| formula | space group | case | functional | result |
|---|---|---|---|---|
| Sc₂SbN | #129 | 121Sb Mössbauer resonance | r2SCAN | δ_IS (Sb, rel. to InSb) 1.12 mm/s; quadrupole coupling eQV_zz at the Sb site -0.83 mm/s; antimony electric field gradient (V_zz) 1.90 ×10²¹ V/m²; antimony electric field gradient (EFG) asymmetry parameter 0.00 |
| CsTl₂FeCl₅ | #140 | - | r²SCAN+U+rVV10 | Fe–Cl nearest-neighbor distance 2.31 Å; Tl–Cl nearest-neighbor distance 3.16 Å; Cs–Cl nearest-neighbor distance 3.55 Å |
| Y₆Sc₂Al | #136 | - | r2SCAN | number of 4d electrons per yttrium atom in filled states 2.1; yttrium 4d band centre (filled states only, Fermi level at zero) -1.02 eV; number of 3d electrons per scandium atom in filled states 1.7; scandium 3d band centre (filled states only, Fermi level at zero) -0.81 eV; number of 3p electrons per aluminum atom in filled states 2.5; aluminum 3p band centre (filled states only, Fermi level at zero) -1.74 eV |
| Y₃In₂Al₂ | #12 | - | r2SCAN | width of the photon-energy range with hyperbolic dispersion 0.00 eV; mean interband ε″ (800–2500 nm) 37 |
| C₉H₂₅NOPbSi₂ | #2 | - | r²SCAN+rVV10 | effective mass of electrons 18.00 m_e |
| Ac₂RuO₅ | #87 | - | r2SCAN | E_hull 0.0 meV atom⁻¹; atomisation energy per atom 6.23 eV per atom; calculated density 8.12 g/cm3; energy of formation including the spin-orbit interaction -2.784 eV per atom |
| eldfellite (NaFe(SO₄)₂) | - | - | r²SCAN+U | elastic constant C11 95.0 GPa; elastic constant C12 40.3 GPa; elastic constant C13 12.8 GPa; elastic constant C22 176 GPa; elastic constant C23 28.0 GPa; elastic constant C33 47.9 GPa |
| CsSb(AsO₄)₂ | #147 | 121Sb Mössbauer resonance | r2SCAN | δ_IS (Sb, rel. to InSb) 8.79 mm/s; quadrupole coupling eQV_zz at the Sb site 0.41 mm/s; antimony electric field gradient (V_zz) -0.93 ×10²¹ V/m²; antimony electric field gradient (EFG) asymmetry parameter 0.00 |